DFT results

At the PBE+D3(BJ) level, Be4I5Br3 (P1) (-1% biaxial strain in the (001) plane) shows an electron band mass of 0.91 m_e.
At the GFN1-xTB (tight binding) level, ordered Mo₀.₂₅W₀.₇₅S₂ (Imm2) ((001) in-plane biaxial strain of +0.8%) shows an electron band mass of 0.80 m_e.
At the PBE+D3(BJ) level, ordered HfS₀.₄Se₁.₆ (P3̄m1) (remark: doubtful: the gap is so narrow that the bands may be inverted) shows an electron band mass of 0.43 m_e.
According to PBE, cubic CdS (F4̄3m) ((111) in-plane biaxial strain of -1.5%) has an electron band mass of 0.12 m_e. Measurements on unstrained CdS (phase not stated) find an electron mass of 0.2 m_e (isotropic).
At the PBE level, VNbO₅ (Cm) (12 GPa) shows an electron band mass of 1.18 m_e.
According to r2SCAN, MgCd2ZnTe4 (Cm) (+3% shear strain between [100] and [010]) has an electron band mass of 0.13 m_e.
At the PBE level, Y₂GeO₅ (C2/c) ((001) in-plane biaxial strain of +1.6%) shows an electron band mass of 0.46 m_e.
According to LDA, ZrSiC₂ (P6₃mc) (ε_biax = +1.5% in the (0001) plane, all other strains zero) has an electron band mass of 0.50 m_e.